{"formula": "zinc oxide", "case": "arsenic-for-oxygen substitution, spin magnetic moments of 1 and 2 μB in charge states +2 and +1, respectively, metastable in charge state +2", "xc": "HSE06 + one-dimensional multiphonon theory", "remark": "one charge is never the lowest (negative U); a lower electronic state was found; such values missed their lab check badly, and real capture can be far faster", "direct NMP hole capture cross section, 300 K, charge state +1 [cm²]": 2.1e-18, "direct NMP hole capture cross section, 150 K, charge state +1 [cm²]": 2.8e-19, "direct NMP hole capture cross section, 450 K, charge state +1 [cm²]": 5.2e-18, "nonradiative hole capture coefficient at 300 K, direct multiphonon emission, for a centre initially in charge state +1 [cm³/s]": 1.9e-11, "activation energy of the hole capture cross section near 300 K for charge state +1 [eV]": 0.06}
{"formula": "aluminum arsenide", "case": "vacant arsenic site, total magnetic moment 0 μB for q = +1 and 1 μB for q = 0", "xc": "DD-r²SCAN", "remark": "one charge is never the lowest (negative U); the carrier changes its orbital on the way; from an extrapolated curve; such barriers missed their lab check, and real ones can be far lower", "electron capture barrier Eb (classical, CCD, initial charge state q = +1) [eV]": 0.06}